Calculated properties

compound & system & theory & remark & minimum O-Ir distance between adsorbate O and surface Ir [Å] & minimum Al-O distance between adsorbate Al and surface O [Å] & largest change in d(Al–O) from the free to the adsorbed molecule [Å] & largest change in d(C–O) from the free to the adsorbed molecule [Å] & largest change in d(Al–C) from the free to the adsorbed molecule [Å] \\
\hline
AlMe2(OiPr) adsorbed on Ir(111), with a quarter layer of O in fcc hollows (2×2) & molecular adsorption, coverage 0.98 nm⁻² & r2SCAN+rVV10 & at best metastable, as a reacted form is lower in r2SCAN+rVV10 & 2.13 & 1.86 & 0.174 & 0.050 & 0.022 \\